Calculated properties

the aqueous cleavage of the Si-N bond of Si(NH2)3-NHSiH3 (a cluster model of silicon nitride) by water (helped by H2PO4⁻), 3 further explicit waters, etchant at 1 mol/L, associative path; LC-ωPBE-D3(BJ)/SMD//B3LYP-D4 (remark: this method missed its lab check; the change with temperature is unreliable; another path, with a much lower barrier, may be taken instead; ωB97M-V's Si-N barriers are far below those from measured etch rates); log10 of the Eyring rate per bond in s⁻¹ (80 °C, 1 mol/L of etchant): 7.2; log10 of the Eyring rate per bond in s⁻¹ (160 °C, 1 mol/L of etchant): 6.5
am-InGaZnO4, O atom (bonded to 1 In, 1 Ga and 2 Zn; 3.25 Å from the defect) at interstitial H (charge -1; as a hydroxyl; nearest metals In at 2.5 Å, Ga at 2.6 Å, Ga at 2.7 Å, In at 2.8 Å and Ga at 2.9 Å); HSE06 on r2SCAN geometries (remark: such values missed their lab check; a learned potential made the glass; metals trap two of the electrons, and in HSE06 such forms are almost never as stable as charge +1); quadrupole coupling C_Q of ¹⁷O: 2.54 MHz
Co(CH2CHCH2) adsorbed on Al/Co-terminated CoAl(110); rev-vdW-DF2 (remark: this method missed its lab check; the program warned about an electronic state); formation energy (against Co(s), CH4(g) and H2(g)): 2.96 eV
B at the Σ9 (221)[1-10] symmetric tilt grain boundary in fcc Ir, interstitial, 2.25 solute atoms per nm²; PBEsol + Landauer transport (remark: the same calculation in r2SCAN missed its lab check on pure metals' clean boundaries; may not be converged); specific resistance added to the clean boundary's: 0.038 fΩ m²; specific resistance: 0.648 fΩ m²; mean electron reflection probability: 56.2 %; Landauer conductance per area: 0.8662 ×10¹⁵ S/m²
Ir_6 cluster on the clean IrO2(110) surface, unreacted with the surface; r2SCAN+rVV10 (remark: this method missed its lab check; may include a change of the surface itself; the thin slab distorts); energy of the heaped or upright form less the flat-lying form: -0.14 eV
amorphous MoO3, OH coverage 4.1 nm⁻² (native MoOx model), reaction MoCl5 → MoCl4* + Cl*, 1.46 nm² cell; HSE06-D3(BJ)//r2SCAN+rVV10 (remark: r2SCAN+rVV10 missed its lab check on barriers; from a constrained structure, not a true saddle; one patch of a glass that a learned potential made); activation barrier (from the adsorbed state): 0.52 eV; transition-state energy (relative to the separated reactants): -0.42 eV
beta-trisilicon tetranitride in #176, V_N, charge 0, spin 1/2, on the N site with 3 Si at a mean 1.73 Å, about Cs symmetry, nucleus: Si with 3 N at 1.73 to 1.74 Å, with the most spin; r2SCAN on HSE06 geometries; net spin on the atom (in its Voronoi cell): 0.447 electrons
hexagonal ZnO (zinc(II) oxide) in #186, twin-like I3 (T2) stacking fault on (0001) planes, repeated every 52 Å; DFT (r2SCAN) (remark: not checked against measurements); calculated band gap without the fault: 1.259 eV
iodine adatom layer on the NiAl(110) surface exposing both aluminum and nickel, 0.94 nm² cell; optB88-vdW//rev-vdW-DF2 (remark: not checked against measurements); mean formation energy per adsorbate (7.5 per nm², against I2(g)): -1.34 eV; mean formation energy per adsorbate (8.5 per nm², against I2(g)): -1.24 eV
reaction Al(acac)Cl2* → Al(acac)Cl* + Cl* on Al-terminated θ-CuAl2(001), acac: acetylacetonate; optB88-vdW//rev-vdW-DF2 (remark: the same calculation in rev-vdW-DF2 missed its lab check); energy of the transition state relative to the gas-phase reactant: -1.93 eV
indium zinc oxide (amorphous, 1 In per 3 Zn), O atom (bonded to 1 In and 3 Zn; 3.96 Å from the defect) at interstitial H (charge -1; as H on metal; nearest metals Zn at 1.6 Å, Zn at 1.9 Å, In at 2.7 Å, Zn at 2.9 Å and Zn at 2.9 Å); HSE06 on r2SCAN geometries (remark: such values missed their lab check; a learned potential made the glass; usually not the lowest form at this charge; includes a lasting rearrangement of the glass); quadrupole coupling C_Q of ¹⁷O: -0.85 MHz
the reaction (EtCp)* + O* → cyclo[C(CHCH3)CHCHCHCH]* + OH* on Mo(110); rev-vdW-DF2; C-H distance in the transition state (breaking bond): 1.59 Å; H-O distance in the transition state (forming bond): 1.18 Å; magnitude of the transition state's imaginary frequency (rigid slab): 1153 cm-1; net Bader charge on the adsorbate in the transition state: -1.86 e; zero-point correction to the forward barrier: -0.18 eV